First-principles data

corundum-type In₂S₃, (112̄0) face, 13.1 Å thick layer
functional: DFT-PBEsol
ionization potential: 6.2 eV

Au1 Br1 Cl3 Na5 (space group Cm, No. 8)
functional: PET-MAD-S 1.6 (machine-learned potential)
transverse speed of sound in a polycrystal: 1.975 km/s
elastic Debye temperature: 227.9 K

Cd1 Cs1 F5 K2 (space group Immm, No. 71), neutral V_F defect (next to 1 Cd), relative to the pure elements, supercell of 36 atoms
functional: DFT-r2SCAN
formation energy: 5.6 eV

In2Al2NP3 (space group P3m1), (11-20) surface, 9.6 Å film
functional: DFT-HSE06
calculated smallest direct gap: 1.565 eV

Ga1 Pd1 Zr2 (space group P4/mmm, No. 123), (110) face, 4.3 Å thick layer
functional: WC
remark: doubtful: it includes the strain energy of another functional's geometry
surface energy: 1.7 J/m²

TiMnSe4 (space group C2/m), sheet, 1 layer
functional: r2SCAN+rVV10
cleavage energy: 0.3 J/m²

Nb1 P8 V1 (space group C2, No. 5)
functional: mBEEF
remark: doubtful: it includes the strain energy of another functional's geometry
energy of mixing from VP4 and NbP4 in the C2/c structure: 15.73 meV/atom

Al3 Co1 Pd2 (space group P4/mmm, No. 123), (110) face, 6.2 Å thick layer
functional: DFT-HSE06
calculated band gap: 0.0 eV

Heusler MnCu₂In, (110) face, 4.3 Å thick layer
functional: DFT-r2SCAN
work function: 4.4 eV

Ir2 Mg1 Nb2 (space group P4/mbm, No. 127)
functional: PBEsol+DMFT
largest lasting moment of a d shell in the paramagnet: 0.124 μB
largest instantaneous moment of a d shell: 1.742 μB
mass enhancement of the quasiparticles: 1.082

Al4 Ni1 Rh2 (space group R3̄m, No. 166), (112̄0) face, 10.3 Å thick layer
functional: HSEsol
density of states within about 0.2 eV of the Fermi level: 0.328 states/eV per atom

Ag1 Cd1 Cu1 S4 Si1 (space group I4̄, No. 82), Tl_Cd defect, 1 out of 4
functional: WC
remark: doubtful: it includes the strain energy of another functional's geometry
substitution energy: 1.1 eV

Bi1 Ga2 Sn2 (space group P4/mbm, No. 127), (100) face, 8.5 Å thick layer
functional: r2SCAN+SOC
work function: 4.2 eV

Ba2 La2 O12 W2 Zn1 (space group R3̄, No. 148), neutral V_La defect, relative to the pure elements, supercell of 38 atoms
functional: r2SCAN+D3(BJ)
remark: doubtful: it includes the strain energy of another functional's geometry
formation energy: 14.1 eV

Ti2AlC MAX phase (space group P63/mmc), Sn substituting for Al, 5.56% Sn
functional: DFT-PBEsol
density of states within about 0.4 eV of the Fermi level: 0.399 states/eV per atom

Ag3 Br5 (space group C2/m, No. 12)
functional: PET-OMat-S (machine-learned potential)
formation energy: -0.4 eV per atom

Ir1 Mn3 Rh1 Se8 (space group Cm, No. 8)
functional: DFT-PBEsol
remark: not the ground state
density of states within about 0.4 eV of the Fermi level: 0.459 states/eV per atom
spin polarisation near the Fermi level: -8.37 %
largest spin moment on one atom: 4.157 μB
energy of mixing from Mn3Rh2Se8 and Mn3Ir2Se8 in the C2/m structure: -0.168 meV/atom

SrGeS3 (space group Pm-3m)
functional: DFT (LDA)
volume: 21 Å³ per atom

MgCu2SiS3Se (space group Cm), Te substituting for S (site 2 of 2), 1 in 12
functional: DFT-PBEsol
substitution energy: 1.3 eV

Cd1 Se1 Te1 Zn1 (space group Pm, No. 6)
functional: DFT-r2SCAN
calculated widest gap near the Fermi level: 1.157 eV
calculated gap between filled and empty levels: 1.157 eV

B1 Hf3 Ni2 Rh3 (space group P6̄2m, No. 189), neutral Rh_Hf defect, relative to the pure elements, supercell of 27 atoms
functional: DFT-PBEsol
formation energy: 1.5 eV

Bi2 Ca1 F8 (space group I4/mmm, No. 139)
functional: SevenNet-0 (machine-learned potential)
shear modulus (Hill average): 24.89 GPa
Young's modulus (Hill average): 66.64 GPa
elastic constant C11: 113.4 GPa
elastic constant C12: 66.47 GPa
elastic constant C13: 38.80 GPa
elastic constant C33: 108.1 GPa

Cu2 Hg1 Se4 Si1 (space group I4̄2m, No. 121), neutral Si_Cu defect, 32-atom supercell
functional: DFT-PBEsol
calculated gap between filled and empty levels: 0.000 eV
calculated widest gap near the Fermi level: 0.332 eV

As3 Sc4 Se1 (space group Cmmm, No. 65)
functional: HSE12
density of states within about 0.4 eV of the Fermi level: 0.199 states/eV per atom